Relaxed structures from a DFT study of Mn substituting for Ni at the coincidence interface of NiAl(110) with Si-terminated 3C-SiC(111)

They can include metastable forms and reference structures, such as a clean host or a free molecule. Learned potentials proposed many of the starting structures, and made any amorphous part.

A periodic cell (Al60C56MnNi59Si56, net moment 4.1 μB), relaxed in r2SCAN with the first 48 atoms held:
232
Lattice="0 8.0993 0 -14.3177 0 0 -0.8607 0.5559 22.5271" pbc="T T T"
Ni -14.124 4.299 0.047
Ni -2.781 4.528 0.047
Al -9.763 6.338 0.011
Al -7.002 6.496 0.005
Ni -11.021 0.296 0.065
Ni -5.818 0.423 0.099
Ni -11.247 4.211 0.06
Ni -5.642 4.622 0.052
Ni -8.423 0.362 0.175
Si -0.983 2.911 19.941
Si -4.018 3.498 19.939
Si -2.995 0.574 19.981
Si -6.059 1.154 20.046
Si -12.248 2.318 19.992
Si -7.07 4.089 19.998
Si -10.185 4.643 19.998
Si -13.252 5.197 19.985
Si -1.98 5.768 19.963
Si -5.034 6.35 19.972
Si -8.126 6.944 19.963
Si -11.228 7.547 19.997
Si -14.271 8.115 19.969
Si -9.154 1.729 20.083
C -5.705 2.917 20.533
C -12.92 6.954 20.512
C -13.958 1.771 20.632
C -2.678 2.324 20.575
C -11.867 4.051 20.627
C -14.94 4.632 20.563
C -3.672 5.217 20.558
C -6.752 5.821 20.614
C -9.829 6.373 20.64
C -1.64 7.537 20.566
C -7.776 0.564 20.729
C -10.888 1.192 20.685
C -8.787 3.513 20.653
C -4.682 8.102 20.661
Ni -14.864 0.825 22.399
Ni -3.714 1.017 22.411
Al -13.605 2.851 22.443
Al -10.721 2.905 22.385
Al -2.242 3.004 22.447
Ni -9.293 4.966 22.406
Al -13.447 6.874 22.447
Al -7.948 3.015 22.503
Al -5.167 3.062 22.468
Al -2.092 6.977 22.46
Al -5.022 7.127 22.519
Al -1.27 0.393 1.839
Al -12.686 0.348 1.91
Al -4.178 0.439 1.938
Ni -14.173 2.388 1.929
Ni -2.775 2.44 1.885
Ni -5.644 2.47 1.938
Ni -14.097 6.436 1.861
Ni -11.233 6.415 1.931
Ni -2.692 6.486 1.929
Ni -11.267 2.347 1.976
Ni -8.467 2.407 1.971
Al -12.693 4.397 1.976
Al -9.834 4.407 1.991
Al -1.28 4.442 1.955
Al -7.045 4.463 1.996
Al -4.177 4.483 1.991
Ni -8.42 6.481 2.035
Ni -5.601 6.521 2.025
Al -9.842 0.373 2.095
Al -7.037 0.426 2.108
Ni -14.153 0.443 3.89
Ni -2.694 0.408 3.888
Al -1.301 2.441 3.946
Al -1.234 6.507 3.933
Ni -11.305 0.44 4.027
Ni -5.563 0.41 4.014
Al -12.726 2.438 3.981
Al -9.851 2.451 4.048
Al -4.149 2.453 3.987
Ni -14.147 4.457 3.958
Ni -11.285 4.453 3.994
Ni -8.437 4.479 4.021
Ni -5.588 4.498 3.997
Ni -2.702 4.491 3.979
Al -12.715 6.495 3.973
Al -4.124 6.51 3.984
Ni -8.438 0.419 4.114
Al -7.004 2.46 4.051
Al -9.877 6.485 4.051
Al -7.012 6.497 4.062
Al -1.261 0.451 5.926
Al -12.758 0.457 5.997
Al -4.096 0.451 5.97
Ni -14.18 2.491 5.981
Ni -11.307 2.477 6.05
Ni -2.701 2.497 6.035
Al -12.729 4.512 6
Al -4.136 4.489 5.984
Al -1.257 4.5 5.956
Ni -14.155 6.521 6.013
Ni -5.543 6.522 6.03
Ni -2.662 6.509 5.979
Al -9.877 0.462 6.072
Al -6.964 0.458 6.067
Ni -8.418 2.454 6.114
Ni -5.533 2.47 6.079
Al -9.864 4.505 6.065
Al -7 4.487 6.065
Ni -11.322 6.548 6.066
Ni -8.44 6.539 6.087
Ni -2.651 0.392 7.938
Ni -2.673 4.531 7.94
Ni -5.461 0.412 8.032
Ni -14.203 0.537 7.989
Ni -11.333 0.534 8.039
Al -12.785 2.523 8.021
Ni -14.207 4.5 7.992
Ni -5.49 4.514 8.046
Al -6.955 6.544 8.046
Al -4.05 6.512 7.999
Ni -8.398 0.505 8.082
Al -9.88 2.536 8.114
Al -6.925 2.497 8.13
Al -4.079 2.456 8.129
Al -1.326 2.487 8.052
Ni -11.364 4.539 8.058
Ni -8.426 4.537 8.147
Al -1.219 6.54 8.057
Al -12.774 6.586 8.087
Al -9.894 6.591 8.084
Al -6.875 0.402 10.034
Al -4.027 0.407 10.007
Al -12.789 0.539 10.018
Al -1.285 0.469 10.004
Ni -14.281 2.557 10.046
Al -4.051 4.459 10.015
Al -1.305 4.484 10.014
Al -12.803 4.595 10.012
Al -9.984 4.71 10.03
Ni -5.373 6.503 10.003
Ni -8.381 6.673 10.034
Al -9.87 0.531 10.091
Ni -11.473 2.531 10.055
Al -6.892 4.678 10.052
Ni -2.596 6.432 10.077
Ni -11.347 6.757 10.122
Ni -5.484 2.404 10.262
Ni -14.158 6.644 10.307
Mn -8.401 2.668 10.408
Ni -2.734 2.37 10.835
Si -12.211 2.268 12.33
Si -2.072 5.781 12.345
Si -5.131 6.333 12.315
Si -6.117 1.14 12.44
Si -0.943 2.852 12.366
Si -13.306 5.213 12.433
Si -8.185 6.863 12.358
Si -11.231 7.404 12.404
Si -14.28 7.979 12.414
Si -3.037 0.535 12.465
Si -9.2 1.618 12.509
Si -4.11 3.423 12.474
Si -7.151 3.983 12.49
Si -10.211 4.573 12.485
C -13.924 1.667 13.001
C -2.687 2.293 13.044
C -0.688 4.605 13.022
C -3.759 5.185 13.024
C -4.753 8.065 13.038
C -7.803 0.503 13.085
C -10.902 1.074 13.071
C -5.785 2.855 13.125
C -8.852 3.392 13.095
C -11.927 4.009 13.051
C -6.805 5.743 13.056
C -9.852 6.308 13.11
C -12.914 6.898 13.129
C -1.681 7.487 13.068
Si -13.939 1.697 14.92
Si -0.666 4.603 14.924
Si -3.734 5.185 14.928
Si -6.79 5.753 14.948
Si -4.743 8.066 14.942
Si -7.804 0.53 14.974
Si -10.887 1.109 14.963
Si -2.693 2.294 14.95
Si -5.771 2.859 15.005
Si -8.834 3.421 14.998
Si -11.909 4.016 14.953
Si -9.851 6.328 14.978
Si -12.916 6.907 14.988
Si -1.674 7.489 14.954
C -1.329 1.14 15.549
C -13.612 3.444 15.547
C -2.36 4.037 15.544
C -12.581 0.556 15.589
C -4.393 1.707 15.573
C -7.468 2.275 15.618
C -10.54 2.857 15.595
C -5.422 4.612 15.579
C -8.482 5.175 15.592
C -11.548 5.754 15.599
C -14.625 6.339 15.572
C -3.377 6.921 15.56
C -6.435 7.491 15.582
C -9.508 8.076 15.6
Si -1.329 1.149 17.445
Si -13.603 3.462 17.447
Si -2.348 4.048 17.437
Si -12.58 0.569 17.474
Si -4.39 1.719 17.473
Si -7.457 2.294 17.517
Si -10.528 2.875 17.499
Si -5.41 4.621 17.466
Si -8.475 5.186 17.479
Si -11.548 5.766 17.483
Si -14.616 6.35 17.463
Si -3.364 6.932 17.456
Si -6.426 7.51 17.473
Si -9.504 8.094 17.489
C -3.024 0.575 18.08
C -6.09 1.138 18.125
C -12.238 2.311 18.102
C -0.985 2.892 18.053
C -4.037 3.47 18.051
C -7.108 4.049 18.102
C -10.172 4.62 18.108
C -13.245 5.192 18.077
C -1.997 5.786 18.062
C -5.062 6.368 18.084
C -8.132 6.942 18.091
C -11.197 7.521 18.105
C -14.282 8.109 18.074
C -9.16 1.727 18.161

A periodic cell (Al60C56MnNi59Si56, net moment 4 μB), relaxed in r2SCAN with the first 48 atoms held:
232
Lattice="0 8.0993 0 -14.3177 0 0 -0.8607 0.5559 22.5271" pbc="T T T"
Ni -14.124 4.299 0.047
Ni -2.781 4.528 0.047
Al -9.763 6.338 0.011
Al -7.002 6.496 0.005
Ni -11.021 0.296 0.065
Ni -5.818 0.423 0.099
Ni -11.247 4.211 0.06
Ni -5.642 4.622 0.052
Ni -8.423 0.362 0.175
Si -0.983 2.911 19.941
Si -4.018 3.498 19.939
Si -2.995 0.574 19.981
Si -6.059 1.154 20.046
Si -12.248 2.318 19.992
Si -7.07 4.089 19.998
Si -10.185 4.643 19.998
Si -13.252 5.197 19.985
Si -1.98 5.768 19.963
Si -5.034 6.35 19.972
Si -8.126 6.944 19.963
Si -11.228 7.547 19.997
Si -14.271 8.115 19.969
Si -9.154 1.729 20.083
C -5.705 2.917 20.533
C -12.92 6.954 20.512
C -13.958 1.771 20.632
C -2.678 2.324 20.575
C -11.867 4.051 20.627
C -14.94 4.632 20.563
C -3.672 5.217 20.558
C -6.752 5.821 20.614
C -9.829 6.373 20.64
C -1.64 7.537 20.566
C -7.776 0.564 20.729
C -10.888 1.192 20.685
C -8.787 3.513 20.653
C -4.682 8.102 20.661
Ni -14.864 0.825 22.399
Ni -3.714 1.017 22.411
Al -13.605 2.851 22.443
Al -10.721 2.905 22.385
Al -2.242 3.004 22.447
Ni -9.293 4.966 22.406
Al -13.447 6.874 22.447
Al -7.948 3.015 22.503
Al -5.167 3.062 22.468
Al -2.092 6.977 22.46
Al -5.022 7.127 22.519
Al -1.28 0.361 1.84
Al -12.692 0.312 1.907
Al -4.18 0.405 1.942
Ni -14.182 2.353 1.925
Ni -5.648 2.433 1.938
Ni -2.78 2.412 1.883
Ni -14.106 6.406 1.863
Ni -11.241 6.377 1.93
Ni -2.698 6.452 1.936
Ni -11.269 2.311 1.974
Ni -8.468 2.365 1.978
Al -12.702 4.357 1.979
Al -9.839 4.368 1.988
Al -7.047 4.424 1.991
Al -4.182 4.444 1.987
Al -1.282 4.404 1.957
Ni -8.421 6.438 2.027
Ni -5.599 6.488 2.024
Al -9.845 0.326 2.093
Al -7.038 0.379 2.109
Ni -14.167 0.35 3.882
Ni -2.706 0.316 3.899
Al -1.312 2.349 3.946
Al -1.247 6.415 3.939
Ni -11.321 0.345 4.014
Ni -5.569 0.318 4.021
Al -12.741 2.345 3.977
Al -9.865 2.356 4.044
Al -7.008 2.369 4.045
Al -4.157 2.361 3.987
Ni -14.156 4.366 3.971
Ni -11.299 4.357 3.995
Ni -8.447 4.382 4.009
Ni -5.591 4.403 3.988
Ni -2.718 4.399 3.973
Al -12.727 6.403 3.975
Al -9.887 6.392 4.045
Al -4.135 6.417 3.989
Ni -8.446 0.329 4.109
Al -7.02 6.403 4.055
Al -1.274 0.311 5.932
Al -12.773 0.313 5.997
Al -4.109 0.31 5.98
Ni -14.196 2.348 5.984
Ni -11.329 2.339 6.042
Ni -2.721 2.347 6.039
Al -7.007 4.347 6.046
Al -4.158 4.347 5.991
Al -12.736 4.368 6.014
Al -1.283 4.356 5.953
Ni -14.173 6.366 6.01
Ni -5.563 6.381 6.034
Ni -2.688 6.365 5.985
Al -9.905 0.314 6.06
Al -6.979 0.312 6.062
Ni -8.431 2.311 6.087
Ni -5.551 2.311 6.078
Al -9.881 4.364 6.057
Ni -11.334 6.399 6.069
Ni -8.446 6.404 6.076
Ni -2.698 4.379 7.945
Ni -2.674 0.209 7.951
Ni -8.424 0.309 8.04
Ni -5.488 0.251 8.028
Ni -14.223 0.353 8.001
Al -12.808 2.338 8.015
Ni -14.239 4.324 7.979
Al -4.099 6.345 8.014
Al -1.237 6.371 8.047
Ni -11.352 0.331 8.066
Al -9.904 2.329 8.072
Al -6.957 2.304 8.125
Al -4.097 2.292 8.129
Al -1.35 2.312 8.051
Ni -8.424 4.322 8.087
Ni -5.538 4.327 8.063
Ni -11.354 4.361 8.114
Al -12.791 6.392 8.073
Al -9.878 6.375 8.073
Al -6.984 6.359 8.069
Al -6.947 0.257 10.047
Al -1.32 0.288 10.024
Al -12.82 0.358 10.018
Ni -11.5 2.329 10.046
Al -12.878 4.297 10
Al -9.825 4.266 10.05
Al -4.103 4.313 10.006
Al -1.352 4.323 10.001
Ni -2.613 6.291 10.05
Ni -5.448 6.356 10.023
Al -4.065 8.345 10.03
Al -9.871 0.339 10.06
Ni -8.499 2.231 10.082
Ni -14.353 2.371 10.073
Al -6.981 4.363 10.053
Ni -8.41 6.471 10.073
Ni -5.514 2.197 10.226
Mn -11.297 6.348 10.326
Ni -14.11 6.426 10.289
Ni -2.756 2.264 10.842
Si -12.192 2.309 12.331
Si -2.059 5.793 12.327
Si -5.127 6.346 12.33
Si -6.083 1.174 12.416
Si -9.128 1.758 12.374
Si -0.936 2.861 12.37
Si -13.281 5.248 12.426
Si -8.166 6.902 12.382
Si -14.259 8.016 12.425
Si -3.026 0.547 12.483
Si -4.095 3.439 12.482
Si -7.145 4.051 12.49
Si -10.22 4.658 12.493
Si -11.196 7.518 12.505
C -7.791 0.568 13.039
C -13.904 1.698 13.008
C -2.673 2.308 13.049
C -0.67 4.626 13.009
C -3.741 5.203 13.026
C -4.737 8.082 13.043
C -10.837 1.174 13.055
C -5.777 2.889 13.116
C -8.844 3.482 13.1
C -11.922 4.05 13.063
C -6.791 5.794 13.091
C -9.839 6.374 13.14
C -12.894 6.94 13.139
C -1.661 7.5 13.06
Si -7.797 0.573 14.946
Si -13.926 1.721 14.925
Si -0.654 4.622 14.92
Si -3.724 5.203 14.929
Si -4.736 8.087 14.943
Si -10.855 1.164 14.956
Si -2.684 2.309 14.955
Si -5.766 2.886 14.995
Si -8.831 3.471 14.988
Si -11.902 4.044 14.961
Si -6.78 5.79 14.963
Si -9.839 6.366 15.004
Si -12.903 6.933 15.002
Si -1.662 7.506 14.951
C -1.317 1.156 15.548
C -2.348 4.054 15.543
C -12.558 0.587 15.581
C -4.387 1.729 15.572
C -7.466 2.31 15.608
C -10.53 2.897 15.605
C -13.604 3.466 15.552
C -5.413 4.636 15.581
C -8.474 5.212 15.607
C -11.54 5.781 15.607
C -14.614 6.357 15.571
C -3.366 6.94 15.558
C -6.431 7.53 15.582
C -9.494 8.116 15.599
Si -1.323 1.16 17.445
Si -13.598 3.475 17.45
Si -2.341 4.06 17.436
Si -12.569 0.586 17.471
Si -4.387 1.733 17.471
Si -7.454 2.312 17.51
Si -10.522 2.894 17.502
Si -5.404 4.636 17.466
Si -8.469 5.205 17.486
Si -11.542 5.781 17.49
Si -14.61 6.362 17.465
Si -3.359 6.945 17.455
Si -6.423 7.532 17.471
Si -9.496 8.117 17.489
C -3.02 0.586 18.08
C -6.087 1.155 18.125
C -12.233 2.325 18.103
C -0.981 2.902 18.054
C -4.032 3.483 18.051
C -7.103 4.063 18.102
C -10.168 4.636 18.114
C -13.241 5.204 18.079
C -1.992 5.796 18.062
C -5.059 6.383 18.082
C -8.128 6.96 18.094
C -11.19 7.536 18.105
C -14.273 8.121 18.071
C -9.155 1.744 18.163

A periodic cell (Al60C56MnNi59Si56), relaxed in r2SCAN with the first 48 atoms held:
232
Lattice="0 8.0993 0 -14.3177 0 0 -0.8607 0.5559 22.5271" pbc="T T T"
Ni -14.124 4.299 0.047
Ni -2.781 4.528 0.047
Al -9.763 6.338 0.011
Al -7.002 6.496 0.005
Ni -11.021 0.296 0.065
Ni -5.818 0.423 0.099
Ni -11.247 4.211 0.06
Ni -5.642 4.622 0.052
Ni -8.423 0.362 0.175
Si -0.983 2.911 19.941
Si -4.018 3.498 19.939
Si -2.995 0.574 19.981
Si -6.059 1.154 20.046
Si -12.248 2.318 19.992
Si -7.07 4.089 19.998
Si -10.185 4.643 19.998
Si -13.252 5.197 19.985
Si -1.98 5.768 19.963
Si -5.034 6.35 19.972
Si -8.126 6.944 19.963
Si -11.228 7.547 19.997
Si -14.271 8.115 19.969
Si -9.154 1.729 20.083
C -5.705 2.917 20.533
C -12.92 6.954 20.512
C -13.958 1.771 20.632
C -2.678 2.324 20.575
C -11.867 4.051 20.627
C -14.94 4.632 20.563
C -3.672 5.217 20.558
C -6.752 5.821 20.614
C -9.829 6.373 20.64
C -1.64 7.537 20.566
C -7.776 0.564 20.729
C -10.888 1.192 20.685
C -8.787 3.513 20.653
C -4.682 8.102 20.661
Ni -14.864 0.825 22.399
Ni -3.714 1.017 22.411
Al -13.605 2.851 22.443
Al -10.721 2.905 22.385
Al -2.242 3.004 22.447
Ni -9.293 4.966 22.406
Al -13.447 6.874 22.447
Al -7.948 3.015 22.503
Al -5.167 3.062 22.468
Al -2.092 6.977 22.46
Al -5.022 7.127 22.519
Al -1.285 0.369 1.841
Al -12.687 0.32 1.906
Al -4.177 0.412 1.949
Ni -14.182 2.354 1.92
Ni -5.644 2.44 1.941
Ni -2.777 2.421 1.888
Ni -14.106 6.422 1.858
Ni -11.242 6.383 1.931
Ni -2.695 6.459 1.938
Ni -11.272 2.319 1.972
Ni -8.466 2.373 1.976
Al -12.71 4.366 1.986
Al -9.837 4.376 1.988
Al -7.043 4.431 1.996
Al -1.275 4.412 1.966
Al -4.181 4.452 1.991
Ni -8.418 6.446 2.029
Ni -5.598 6.495 2.025
Al -9.845 0.335 2.095
Al -7.035 0.389 2.11
Ni -2.693 0.33 3.921
Ni -14.169 0.362 3.871
Al -1.246 6.427 3.944
Ni -5.569 0.334 4.027
Ni -11.326 0.366 4.024
Al -12.743 2.367 3.975
Al -9.86 2.374 4.038
Al -4.155 2.376 3.995
Al -1.308 2.369 3.951
Ni -14.158 4.388 4.019
Ni -11.289 4.378 3.995
Ni -8.442 4.4 4.018
Ni -5.587 4.423 4.002
Ni -2.72 4.411 3.982
Al -12.724 6.418 3.974
Al -9.882 6.413 4.043
Al -4.133 6.435 3.99
Ni -8.438 0.348 4.109
Al -7.003 2.387 4.051
Al -7.017 6.421 4.063
Al -12.775 0.345 6
Al -9.897 0.345 6.05
Al -4.109 0.339 5.986
Al -1.263 0.337 5.957
Ni -14.195 2.37 5.993
Ni -11.316 2.374 6.024
Ni -2.72 2.382 6.05
Al -12.734 4.395 6.017
Al -4.155 4.373 6.006
Al -1.277 4.386 5.976
Ni -14.161 6.403 6.019
Ni -5.557 6.406 6.039
Ni -2.693 6.387 5.986
Al -6.977 0.341 6.077
Ni -8.43 2.344 6.089
Ni -5.549 2.343 6.093
Al -9.873 4.395 6.056
Al -7.007 4.376 6.061
Ni -11.32 6.42 6.064
Ni -8.453 6.432 6.087
Ni -8.463 0.347 8.037
Ni -5.459 0.286 8.037
Ni -2.684 0.259 7.969
Mn -14.194 0.356 8.021
Ni -11.341 0.391 8.025
Al -12.804 2.373 8.025
Ni -14.214 4.372 8.016
Ni -2.677 4.409 7.963
Al -4.09 6.373 8.023
Al -6.969 2.341 8.138
Al -4.095 2.332 8.147
Al -1.323 2.338 8.07
Al -9.9 2.386 8.081
Ni -11.364 4.394 8.073
Ni -8.442 4.382 8.106
Ni -5.539 4.363 8.078
Al -12.761 6.444 8.099
Al -9.902 6.421 8.106
Al -6.982 6.407 8.07
Al -1.232 6.414 8.058
Al -6.964 0.305 10.041
Al -4.072 0.278 10.044
Al -1.297 0.35 10.026
Al -12.768 0.393 10.013
Ni -11.473 2.406 10.044
Al -4.1 4.345 10.021
Al -12.79 4.434 10.022
Al -1.321 4.358 10.029
Ni -5.445 6.383 10.024
Al -9.888 0.362 10.055
Ni -8.534 2.288 10.099
Ni -14.283 2.43 10.076
Al -9.899 4.425 10.055
Al -7.003 4.407 10.059
Ni -2.616 6.311 10.065
Ni -8.392 6.508 10.067
Ni -11.317 6.558 10.191
Ni -5.524 2.24 10.253
Ni -14.119 6.499 10.253
Ni -2.77 2.284 10.861
Si -12.202 2.293 12.317
Si -2.066 5.79 12.34
Si -5.129 6.338 12.333
Si -6.086 1.163 12.426
Si -9.138 1.737 12.378
Si -0.934 2.861 12.371
Si -13.302 5.249 12.427
Si -8.167 6.891 12.377
Si -11.207 7.443 12.42
Si -14.271 8.006 12.428
Si -3.026 0.543 12.49
Si -4.101 3.435 12.492
Si -7.152 4.028 12.495
Si -10.207 4.63 12.486
C -7.792 0.554 13.039
C -10.851 1.127 13.016
C -13.911 1.689 13.007
C -11.929 4.042 13.041
C -0.679 4.621 13.018
C -3.747 5.197 13.033
C -4.738 8.075 13.045
C -2.675 2.306 13.051
C -5.78 2.878 13.122
C -8.845 3.454 13.112
C -6.793 5.778 13.086
C -9.842 6.351 13.124
C -12.899 6.931 13.129
C -1.669 7.494 13.071
Si -7.799 0.564 14.946
Si -10.862 1.142 14.931
Si -13.928 1.714 14.923
Si -11.906 4.038 14.947
Si -0.658 4.617 14.924
Si -3.727 5.198 14.935
Si -4.738 8.08 14.947
Si -2.686 2.305 14.957
Si -5.769 2.878 15.002
Si -8.833 3.456 14.991
Si -6.784 5.78 14.962
Si -9.841 6.356 14.987
Si -12.905 6.928 14.989
Si -1.665 7.5 14.957
C -13.606 3.46 15.549
C -2.352 4.05 15.547
C -12.561 0.579 15.576
C -1.319 1.151 15.55
C -4.388 1.723 15.574
C -7.466 2.299 15.614
C -10.537 2.881 15.589
C -5.417 4.629 15.584
C -8.477 5.202 15.604
C -11.542 5.773 15.598
C -14.615 6.352 15.571
C -3.369 6.935 15.564
C -6.433 7.521 15.581
C -9.497 8.106 15.591
Si -1.323 1.157 17.446
Si -13.598 3.472 17.448
Si -2.343 4.057 17.439
Si -12.569 0.581 17.466
Si -4.388 1.729 17.473
Si -7.455 2.306 17.512
Si -10.526 2.887 17.494
Si -5.407 4.632 17.468
Si -8.472 5.201 17.482
Si -11.543 5.776 17.483
Si -14.61 6.359 17.463
Si -3.36 6.941 17.457
Si -6.426 7.527 17.471
Si -9.499 8.112 17.483
C -3.02 0.583 18.081
C -6.088 1.15 18.127
C -12.235 2.32 18.102
C -0.981 2.899 18.054
C -4.033 3.48 18.052
C -7.106 4.06 18.103
C -10.17 4.629 18.11
C -13.241 5.2 18.078
C -1.992 5.794 18.063
C -5.06 6.38 18.083
C -8.13 6.956 18.093
C -11.192 7.532 18.103
C -14.274 8.118 18.071
C -9.158 1.739 18.161

A slab (Al60C56MnNi59Si56, net moment 6.1 μB), relaxed in r2SCAN with the first 48 atoms held:
232
Lattice="0 8.0993 0 -14.3177 0 0 0 0 33.24" pbc="T T F"
Si -14.271 0.016 14.029
Si -2.995 0.574 14.04
Si -0.983 2.911 14
Si -4.018 3.498 13.998
Si -13.252 5.197 14.044
Si -1.98 5.768 14.022
Si -5.034 6.35 14.031
Si -8.126 6.944 14.022
Si -6.059 1.154 14.105
Si -9.154 1.729 14.142
Si -12.248 2.318 14.051
Si -7.07 4.089 14.058
Si -10.185 4.643 14.057
Si -11.228 7.547 14.056
C -2.678 2.324 14.635
C -5.705 2.917 14.592
C -0.622 4.632 14.622
C -3.672 5.217 14.618
C -12.92 6.954 14.571
C -1.64 7.537 14.625
C -4.682 0.003 14.721
C -10.888 1.192 14.744
C -13.958 1.771 14.692
C -8.787 3.513 14.713
C -11.867 4.051 14.686
C -6.752 5.821 14.674
C -9.829 6.373 14.699
C -7.776 0.564 14.789
Al -10.721 2.905 16.445
Ni -0.546 0.825 16.458
Ni -3.714 1.017 16.47
Al -13.605 2.851 16.503
Al -2.242 3.004 16.506
Al -5.167 3.062 16.527
Ni -9.293 4.966 16.465
Al -13.447 6.874 16.506
Al -2.092 6.977 16.52
Al -7.948 3.015 16.563
Ni -12.108 4.766 16.646
Ni -0.666 4.854 16.634
Ni -3.642 5.084 16.633
Ni -6.503 5.178 16.638
Al -10.624 6.894 16.598
Al -7.863 7.052 16.592
Al -5.022 7.127 16.579
Ni -11.882 0.852 16.651
Ni -6.678 0.978 16.685
Ni -9.283 0.918 16.761
Si -3.042 0.544 6.502
Si -6.115 1.131 6.514
Si -9.178 1.706 6.527
Si -12.237 2.282 6.518
Si -0.994 2.859 6.505
Si -4.072 3.437 6.508
Si -7.138 4.016 6.524
Si -10.189 4.599 6.529
Si -13.256 5.172 6.512
Si -2.015 5.748 6.5
Si -5.09 6.333 6.505
Si -8.151 6.919 6.52
Si -11.214 7.49 6.52
Si -14.284 8.065 6.506
C -7.808 0.56 7.126
C -10.874 1.133 7.127
C -13.941 1.711 7.104
C -2.697 2.289 7.098
C -5.767 2.871 7.121
C -8.831 3.446 7.137
C -11.889 4.026 7.122
C -0.642 4.604 7.099
C -3.718 5.184 7.096
C -6.787 5.763 7.113
C -9.846 6.345 7.125
C -12.914 6.919 7.111
C -1.67 7.493 7.096
C -4.743 8.077 7.102
Si -7.803 0.567 9.029
Si -10.869 1.142 9.028
Si -13.94 1.717 9.008
Si -2.695 2.296 9.002
Si -5.763 2.876 9.024
Si -8.825 3.453 9.039
Si -11.887 4.032 9.026
Si -0.64 4.612 9.001
Si -3.713 5.192 9.001
Si -6.781 5.771 9.016
Si -9.844 6.352 9.028
Si -12.912 6.925 9.014
Si -1.666 7.501 9.001
Si -4.738 8.083 9.007
C -12.57 0.569 9.635
C -1.327 1.146 9.613
C -4.396 1.723 9.628
C -13.591 3.458 9.622
C -2.342 4.042 9.605
C -5.413 4.624 9.626
C -8.479 5.201 9.643
C -11.542 5.779 9.639
C -0.294 6.355 9.62
C -3.368 6.934 9.616
C -6.436 7.514 9.634
C -7.46 2.304 9.662
C -10.523 2.88 9.66
C -9.501 8.097 9.651
Si -9.499 0.006 11.547
Si -12.574 0.575 11.53
Si -1.327 1.154 11.507
Si -4.392 1.73 11.529
Si -13.593 3.471 11.516
Si -2.34 4.053 11.497
Si -5.405 4.628 11.521
Si -8.472 5.2 11.537
Si -11.544 5.78 11.538
Si -0.29 6.361 11.52
Si -3.358 6.942 11.515
Si -6.424 7.523 11.53
Si -7.451 2.308 11.568
Si -10.519 2.886 11.562
C -14.276 0.018 12.13
C -3.024 0.584 12.138
C -0.979 2.897 12.112
C -4.033 3.479 12.107
C -13.239 5.202 12.133
C -1.99 5.793 12.117
C -5.059 6.376 12.136
C -8.129 6.953 12.148
C -6.089 1.149 12.181
C -9.153 1.736 12.216
C -12.23 2.316 12.159
C -7.105 4.06 12.155
C -10.17 4.632 12.163
C -11.192 7.531 12.16
Al -2.143 0.927 18.435
Ni -0.654 6.975 18.448
Al -13.558 0.882 18.5
Al -5.038 0.973 18.537
Ni -0.73 2.916 18.519
Ni -6.501 3.005 18.523
Ni -3.636 2.976 18.478
Al -2.146 4.974 18.55
Ni -12.106 6.943 18.51
Ni -3.558 7.025 18.527
Ni -12.139 2.877 18.558
Ni -9.328 2.938 18.556
Al -13.573 4.923 18.567
Al -10.7 4.935 18.57
Al -7.899 4.994 18.581
Al -5.033 5.016 18.582
Ni -9.274 7.005 18.61
Ni -6.45 7.057 18.613
Al -10.705 0.899 18.676
Al -7.891 0.951 18.698
Ni -3.561 0.914 20.509
Ni -0.721 0.932 20.49
Al -2.125 7.004 20.546
Ni -12.185 0.934 20.601
Ni -6.415 0.908 20.626
Al -13.61 2.937 20.573
Al -10.737 2.947 20.616
Al -5.008 2.948 20.58
Al -2.156 2.939 20.557
Al -7.869 2.956 20.615
Ni -12.171 4.961 20.573
Ni -9.305 4.974 20.585
Ni -6.431 4.98 20.591
Ni -3.565 4.971 20.59
Ni -0.718 4.966 20.576
Al -13.596 6.994 20.551
Al -10.742 6.986 20.607
Al -7.865 6.994 20.641
Al -4.985 7.004 20.597
Ni -9.304 0.92 20.692
Al -13.625 0.921 22.584
Al -10.759 0.924 22.634
Al -7.85 0.922 22.643
Al -4.973 0.921 22.612
Al -2.142 0.92 22.573
Ni -12.192 2.946 22.64
Ni -9.3 2.933 22.646
Ni -6.418 2.936 22.641
Ni -3.56 2.951 22.628
Ni -0.718 2.951 22.634
Al -13.601 4.972 22.595
Al -10.741 4.969 22.605
Al -7.869 4.965 22.613
Al -4.995 4.965 22.62
Al -2.141 4.97 22.611
Ni -12.182 7.005 22.606
Ni -9.316 7.006 22.64
Ni -6.413 6.991 22.643
Ni -3.558 6.987 22.627
Ni -0.72 6.99 22.589
Ni -12.186 0.929 24.624
Ni -9.31 0.925 24.634
Ni -6.427 0.923 24.633
Ni -3.557 0.92 24.642
Ni -0.71 0.927 24.603
Al -10.742 2.946 24.64
Ni -12.174 4.957 24.614
Ni -9.31 4.963 24.611
Ni -6.44 4.97 24.62
Ni -0.701 4.959 24.621
Al -13.588 6.993 24.6
Al -10.748 6.991 24.634
Al -7.887 6.992 24.623
Al -2.12 6.994 24.637
Al -13.614 2.944 24.669
Al -7.856 2.946 24.67
Al -4.987 2.946 24.66
Al -2.149 2.945 24.657
Ni -3.564 4.971 24.661
Al -5.004 6.994 24.654
Ni -12.166 6.995 26.543
Ni -9.32 6.998 26.546
Ni -6.547 6.999 26.541
Ni -0.594 6.995 26.529
Ni -12.15 2.941 26.564
Ni -9.326 2.942 26.558
Ni -6.367 2.946 26.594
Ni -0.778 2.947 26.599
Ni -3.559 6.992 26.558
Al -5.073 0.81 26.747
Al -2.058 0.811 26.74
Al -10.743 0.914 26.749
Al -7.891 0.942 26.749
Al -13.571 4.949 26.748
Al -7.898 4.95 26.742
Al -10.737 4.975 26.744
Al -5.088 5.083 26.744
Al -2.054 5.082 26.742
Al -13.582 0.942 26.751
Mn -3.571 2.951 26.974
